Within r2SCAN-D4//ωB97X-D3(BJ), gaseous RhI (name: rhodium monoiodide) (remark: not checked against measurements) is found to have an adiabatic electron affinity of 1.67 eV.
gaseous TeOCl2 (name: dichlorooxotellurium) was studied in B2GP-PLYP-D3(BJ)//ωB97X-D3(BJ), where its adiabatic electron affinity equals 2.71 eV.
gaseous BMe2(NH3) (name: amminedimethylboron) was studied in B2GP-PLYP-D3(BJ)//ωB97X-D3(BJ) (remark: not checked against measurements; the ion is at best metastable; a dipole-bound anion wouldn't show in this basis), where its adiabatic electron affinity (the anion is in loosely held pieces) equals -0.52 eV.
gaseous Cu(nacnac)(CO) (name: carbonyl(N,N'-dimethyl-2,4-pentanediiminato)copper) was studied in PBE0-D3(BJ)//ωB97X-D3(BJ) (remark: not checked against measurements; more diffuse functions might bind the anion more; the ion is at best metastable), where its adiabatic electron affinity equals -0.18 eV and its anion vertical detachment energy equals 0.09 eV.
gaseous Ni(C2Me2)(CO)2 (name: (2-butyne)dicarbonylnickel) was studied in PBE0-D3(BJ)//ωB97X-D3(BJ) (remark: not checked against measurements; more diffuse functions might bind the anion more; the ion is at best metastable), where its adiabatic electron affinity equals 0.15 eV and its anion vertical detachment energy equals 0.27 eV.
gaseous Mn(O2CH)2 (name: bis(formato)manganese) was studied in B2GP-PLYP-D3(BJ)//ωB97X-D3(BJ) (remark: not checked against measurements; a ground state's spin is unsure), where its adiabatic electron affinity equals 0.52 eV and its anion vertical detachment energy equals 1.64 eV.
gaseous ZrCl(OH)3 (name: chlorotrihydroxozirconium) was studied in r2SCAN-D4//ωB97X-D3(BJ) (remark: not checked against measurements; the ion is at best metastable; a dipole-bound anion wouldn't show in this basis), where its adiabatic electron affinity equals 0.07 eV.
gaseous C6H3F2 (SMILES Fc1c[c]cc(F)c1) was studied in ωB97M-V//ωB97X-D3(BJ) (remark: not checked against measurements), where its adiabatic electron affinity equals 1.69 eV.